Calculated properties

[EAM (force field)] Ni3Co (space group P6_3/mmc, no. 194): V/N = 11.0 Å³ per atom